First-principles data

At the HSE06 level, monoclinic Ta₆FeRu in C2/m, #12 shows an average DOS within approximately ±0.4 eV of the Fermi level of 0.499 states/eV per atom.